Computed values

Calculations on the (110) surface of Rb2ClI [P4/mmm] (14.6 Å film) with DFT-r2SCAN yield an electron affinity χ of 1.17 eV.

Calculations on wurtzite cadmium telluride (10-10) [No. 186] (4.0 Å thick) with DFT-PBEsol yield a mean nearest-neighbor separation of 2.755 Å, a vertical distance between the film's topmost and bottommost nuclei of 2.092 Å and a shortest interatomic distance of 2.755 Å.

Calculations on the (10-10) surface of In6P3SbAs2 [P31m] (19.2 Å film) with MACE-MPA-0+D3(BJ) (machine-learned potential) yield a γ<sub>surf</sub> of 0.62 J/m².

With DFT (LDA), we obtain for Ge<sub>2</sub>NiPt (010) [No. 11] (3.6 Å thick) (remark: doubtful: it includes the strain energy of another functional's geometry) a γ<sub>surf</sub> of 1.50 J/m².

With DFT-PBE, we obtain for AlCo<sub>4</sub>O<sub>8</sub>Si [No. 119] an a-axis lattice constant of 5.810 Å and a unit-cell edge length c of 8.214 Å.

With revPBE, we obtain for SiV (010) [No. 38] (6.0 Å thick) (remark: doubtful: it includes the strain energy of another functional's geometry) a γ<sub>surf</sub> of 1.94 J/m².

Calculations on a nanosheet of hafnium oxide (HfO<sub>2</sub>) [No. 164] (3-layer slab) with PBE+D3(BJ) yield a cleavage energy E<sub>cl</sub> of 0.36 J/m².

With PBE+D3(BJ), we obtain for a nanosheet of 3R-molybdenum disulfide (2-layer slab) a cleavage energy E<sub>cl</sub> of 0.55 J/m².

With DFT-r2SCAN, we obtain for antifluorite magnesium germanide (111) (14.7 Å thick) a mean nearest-neighbor separation of 2.725 Å, a vertical distance between the film's topmost and bottommost nuclei of 12.49 Å and a shortest interatomic distance of 2.679 Å.

With DFT-PBE, we obtain for Si<sub>3</sub>Sn (010) [No. 42] (slab thickness 19.2 Å, H-passivated) an ionization potential (IP) of 4.31 eV.

Calculations on Se substituting for Cl in H6AlO4Cl [C2/c] (1 in 4) with HSE06@PBE yield a computed widest band gap in the vicinity of the Fermi level of 3.455 eV, a computed energy gap between occupied and unoccupied states of 1.788 eV, a net spin magnetization integrated over the cell of 1 μ_B and a largest atomic spin magnetic moment of 0.368 μ_B.

Calculations on MgO<sub>4</sub>Zn<sub>3</sub> [No. 38] with SevenNet-0 (machine-learned potential) yield a mean atomic volume of 12.9 Å³/atom.

With DFT-PBEsol, we obtain for molybdenum trisulfide (MoS<sub>3</sub>) [No. 74] an average DOS within approximately ±0.4 eV of the Fermi level of 0.617 states/eV per atom.

In experiments on ZrTiO4 (orthorhombic, Pbcn), the density is 5.15 g/cm³ (theoretical density from unit cell). With DFT-r2SCAN, we obtain for zirconium titanate (ZrTiO<sub>4</sub>) [No. 47] an a-axis lattice constant of 3.126 Å, a b-axis lattice constant of 6.689 Å, a unit-cell edge length c of 6.729 Å, a calculated density of 4.794 g/cm3, a mean nearest-neighbor separation of 2.009 Å and a mean bond length at the Zr site for 6-fold coordination of 2.070 Å.

Calculations on a neutral Ba vacancy in Ba2LaTaO6 [R-3] (30-atom cell) with DFT-PBE yield a net spin magnetization integrated over the cell of 2 μ_B and a largest atomic spin magnetic moment of 0.190 μ_B.

Calculations on a nanosheet of Cd<sub>2</sub>ClI<sub>3</sub> [No. 166] (2-layer slab) with MS2 yield an ionization potential (IP) of 6.53 eV.